Formula; Space group; Case; Theory; Remark; Huang Rhys factor (charge 0, from the geometry of charge -1); Effective phonon energy (charge 0, along the 0/-1 configuration coordinate) [meV]; Huang Rhys factor (charge -1, from the geometry of charge 0); Effective phonon energy (charge -1, along the 0/-1 configuration coordinate) [meV]; Emission width at 0 K (electron capture at charge 0) [eV]; Emission width at 0 K (hole capture at charge -1) [eV]
α-quartz SiO2; P3221; S_O–H_i center, M_tot = 1 μ_B at q = 0, M_tot = 0 μ_B at q = -1, metastable state at q = 0; HISS; "one charge is never the lowest (negative U); one vibration describes it poorly; such values missed their lab check"; 55; 22; 50; 21; 0.53; 0.55